Computed values

* Li2IrPt (Imm2): r2SCAN net magnetic moment μ 0.00 Bohr magnetons per atom